We ran r2SCAN+rVV10 on a C atom (bonded to 3 H and Al) of intact adsorbed AlMeCl2 on α-cristobalite SiO2(101) with 2.4 OSiMe3 and 2.4 OH per nm² (coverage 0.61 per nm²) (remark: one of several forms of this termination) and found that its d(C–H) is 1.09 Å, its d(C–Al) is 1.94 Å and its vertical offset Δz from the highest non-H atom of the pre-adsorption surface is -0.5 Å.
We ran r2SCAN+rVV10 on a C atom (bonded to 2 H, C and Ga; C-C 1.52 Å, C-Ga 2.03 Å) of intact adsorbed GaEt3 on hydroxylated monoclinic ZrO2(-111), with 4.5 bridging OH per nm² (coverage 0.75 per nm²) (remark: a bond of the surface opens) and found that its d(C–H) is 1.10 Å and its vertical offset Δz from the highest non-H atom of the pre-adsorption surface is 1.1 Å.